1. RbMo3Te3(10-10) surface [P63/m, #176]: RPBE work function 2.81 eV
2. ScAl7Te16O44 [P1, #1]: r²SCANh net magnetic moment 0.00 μB per atom